formula  system  functional  remark  (0/-1) charge transition level above the VBM of 4H-SiC [eV]
Si vacancy with added H near the interface of SiO2 on the polar faces of 4H-SiC  3.2 Å into the 4H-SiC from interface 1, the Si face, (0001), of 4H-SiC against SiO2  HISS  one site in one model; a metastable level in HSE06; a broken-symmetry spin state; the same calculation in HSE06 missed its lab check  1.78